Computed values

HSE06 gives La2STeH2 (#164) (+3% uniaxial strain along [1-100], other dimensions held) a mean NN distance of 2.652 Å, a shortest S nearest-neighbour distance of 3.031 Å and a largest S–ligand distance in the first coordination shell of 3.095 Å.

PBEsol gives hexagonal gadolinium oxide (+3.6% shear strain between [11-20] and [1-100]) a mean NN distance of 2.290 Å, a shortest O nearest-neighbour distance of 2.229 Å and a largest O–ligand distance in the first coordination shell of 2.628 Å.

r²SCAN gives NiAu (R-3m) (on the lattice of PdAu) a mean NN distance of 2.830 Å and a ⟨d⟩ from the Ni site to its 12 NNs of 2.843 Å.

r²SCAN gives In4Ga3P5As2 (#160) (on the lattice of In4Ga3P5Sb2) a mean NN distance of 2.660 Å and a ⟨d⟩ from the As site to its 6 NNs of 2.921 Å.

HSE06 gives SrMgYTaO6 (F-43m) (on the lattice of BaMgYTaO6) a mean NN distance of 2.141 Å and a ⟨d⟩ from the Sr site to its 12 NNs of 2.816 Å.

PBEsol predicts that FeCo3Zn4 (P4/mmm) (on the lattice of FeCo3Al4) has a mean NN distance of 2.434 Å and a ⟨d⟩ from the Zn site to its 8 NNs of 2.449 Å.

r²SCAN predicts that SrCaPd8Sn4 (I422) (on the lattice of SrCaNi8Sn4) has a mean NN distance of 2.617 Å and a ⟨d⟩ from the Pd site to its 11 NNs of 2.743 Å.

r²SCAN predicts that platinum monobismuthide (#194) (on the lattice of PtSb) has a mean NN distance of 2.770 Å and a ⟨d⟩ from the Bi site to its 6 NNs of 2.781 Å.

r²SCAN gives TiNbMo3Al3 (#25) (+4.5% shear strain between [100] and [001]) a mean NN distance of 2.659 Å, a shortest Mo nearest-neighbour distance of 2.621 Å and a largest Mo–ligand distance in the first coordination shell of 3.383 Å.

r²SCAN predicts that Ta4InGa (#12) (+2% biaxial strain in the (001) plane, other dimensions held) has a mean NN distance of 2.854 Å, a shortest In nearest-neighbour distance of 2.970 Å and a largest In–ligand distance in the first coordination shell of 2.998 Å.

HSE06 gives RbKPb2P2 (#156) (on the lattice of RbKPb2As2) a mean NN distance of 2.952 Å and a ⟨d⟩ from the P site to its 3 NNs of 2.789 Å.

PBEsol gives Cr4ZrSe8 (P-3m1) (+2.25% biaxial strain in the (0001) plane, other dimensions held) a mean NN distance of 2.535 Å, a shortest Zr nearest-neighbour distance of 2.688 Å and a largest Zr–ligand distance in the first coordination shell of 2.896 Å.

HSE06 predicts that Cd3ZnS2Te2 (#160) (+1% biaxial strain in the (0001) plane, other dimensions held) has a mean NN distance of 2.563 Å, a shortest Cd nearest-neighbour distance of 2.544 Å and a largest Cd–ligand distance in the first coordination shell of 2.847 Å.

r²SCAN predicts that Zr4Ni5Ag3Sn4 (#215) (on the lattice of Zr4Ag3Pd5Sn4) has a mean NN distance of 2.821 Å and a ⟨d⟩ from the Ni site to its 8 NNs of 2.866 Å.

r²SCAN gives manganese tetraboride (#71) (+1.5% shear strain between [001] and [100]) a mean NN distance of 1.773 Å, a shortest B nearest-neighbour distance of 1.704 Å and a largest B–ligand distance in the first coordination shell of 2.196 Å.

r²SCAN predicts that TaNbVN3 (#156) (+1.5% biaxial strain in the (0001) plane, other dimensions held) has a mean NN distance of 2.182 Å, a shortest N nearest-neighbour distance of 2.136 Å and a largest N–ligand distance in the first coordination shell of 2.238 Å.